Calculated properties

| Formula | Symmetry | System | Method | Remark | Result |
|---|---|---|---|---|---|
| Lu$_4$CSeS | Imma, no. 74 | - | WC | - | average DOS within approximately ±0.4 eV of the Fermi level 0.480 states/eV per atom |
| Nb$_2$ZrTaW$_4$Si$_4$ | Amm2, no. 38 | - | optB88-vdW | - | average DOS within approximately ±0.4 eV of the Fermi level 0.729 states/eV per atom |
| Sn$_2$CuTe$_2$F$_2$ | P$\bar{4}$m2, no. 115 | - | DFT-LDA | doubtful | average DOS within approximately ±0.4 eV of the Fermi level 0.392 states/eV per atom |
| TaMo$_3$Se$_6$Te$_2$ | Cm, no. 8 | uniaxially strained by -2% along [100] | rev-vdW-DF2 | - | average DOS within approximately ±0.4 eV of the Fermi level 0.357 states/eV per atom |
| Y7Ni2TeSe | Imm2 | +1% uniaxial strain along [001] | r2SCAN+rVV10 | doubtful: the average over energy may be far from the value at the Fermi level itself, and can even change the other way | average DOS within approximately ±0.4 eV of the Fermi level 0.826 states/eV per atom |
| Nb2SSeTe2 | P3m1 | P3m1 order with 31% unlike pairs | vdW-DF3-opt1 | - | average DOS within approximately ±0.4 eV of the Fermi level 0.768 states/eV per atom |
| ZnTi2O4 | Fd-3m | - | SOGGA | - | average DOS within approximately ±0.4 eV of the Fermi level 0.555 states/eV per atom |
| Ba$_4$CuAuSi$_6$ | Fmm2, no. 42 | - | hybrid DFT (HSE06) | - | average DOS within approximately ±0.4 eV of the Fermi level 0.208 states/eV per atom |
| SrCu$_2$O$_3$ | Pmmn, no. 59 | uniaxially strained by -3% along [001] | BLYP | - | average DOS within approximately ±0.4 eV of the Fermi level 0.340 states/eV per atom; E$_{strained}$ − E$_{unstrained}$ 3.940 meV/atom; uniaxial stress σ (positive in tension) -3.000 GPa |
| V$_4$SeS$_3$Te$_4$ | Cm, no. 8 | - | rev-vdW-DF2 | - | average DOS within approximately ±0.4 eV of the Fermi level 0.681 states/eV per atom; spin polarisation of the electronic states near the Fermi level 4.75 %; largest local magnetic moment (spin contribution) 0.834 μB |
| HfTiTa2Si8 | P2 | +6.75% shear strain between [001] and [010] | optB86b-vdW | - | average DOS within approximately ±0.4 eV of the Fermi level 0.283 states/eV per atom; E$_{strained}$ − E$_{unstrained}$ 20.29 meV/atom; shear stress 6.490 GPa |
| Ti$_4$CoO$_8$ | C2/m, no. 12 | - | DFT (PBEsol) | - | average DOS within approximately ±0.4 eV of the Fermi level 0.572 states/eV per atom; spin polarisation of the electronic states near the Fermi level -52.33 %; largest local magnetic moment (spin contribution) 1.811 μB |
| NbAl$_2$Co | I4/mmm, no. 139 | nonmagnetic calculation | rMS-RPBEl | - | average DOS within approximately ±0.4 eV of the Fermi level 1.076 states/eV per atom |
| HfTaW$_6$S$_{12}$Se$_4$ | Imm2, no. 44 | at 1 GPa | GFN1-xTB (tight binding) | - | average DOS within approximately ±0.4 eV of the Fermi level 0.270 states/eV per atom |
| CuSn$_2$O$_3$ | P4mm, no. 99 | uniaxially strained by -1.5% along [110] | DFT-LDA | - | average DOS within approximately ±0.4 eV of the Fermi level 0.307 states/eV per atom |
| Sr$_2$Cu$_2$O$_5$ | Pbam, no. 55 | uniaxially strained by -3% along [001] | r2SCAN+D3(BJ) | - | average DOS within approximately ±0.4 eV of the Fermi level 0.314 states/eV per atom; E$_{strained}$ − E$_{unstrained}$ 6.167 meV/atom; uniaxial stress σ (positive in tension) -5.798 GPa |